DFT results

Ga4N in No. 215 / LDA / average DOS within approximately ±0.2 eV of the Fermi level: 0.473 states/eV per atom
SnCuO2 in No. 6, P = 1.5 GPa / rev-vdW-DF2 / average DOS within approximately ±0.2 eV of the Fermi level: 0.283 states/eV per atom / average v_F: 3.694 10⁵ m/s
AuAgIn3 in No. 5, constrained to the AuAgSn3 lattice / r2SCAN+rVV10 (remark: doubtful) / average DOS within approximately ±0.2 eV of the Fermi level: 0.415 states/eV per atom
TaTiSi2 in No. 65, ε_biax = -0.8% in the (010) plane / GGA-PBE / average DOS within approximately ±0.2 eV of the Fermi level: 0.499 states/eV per atom
GaB2N2Sb in No. 156 / GGA-PBEsol / average DOS within approximately ±0.2 eV of the Fermi level: 0.164 states/eV per atom
Hf2Au in No. 139, ε_biax = -0.75% in the (001) plane / SCAN / average DOS within approximately ±0.2 eV of the Fermi level: 0.313 states/eV per atom / average v_F: 5.617 10⁵ m/s
NbWS4 in No. 8, ε_biax = -1.2% in the (100) plane / GFN1-xTB (tight binding) / average DOS within approximately ±0.2 eV of the Fermi level: 0.671 states/eV per atom / strain energy E_s: 2.659 meV per atom / mean in-plane stress (negative in compression): -2.407 GPa
theta-Ni2Si in No. 194 / revPBE / average DOS within approximately ±0.2 eV of the Fermi level: 0.557 states/eV per atom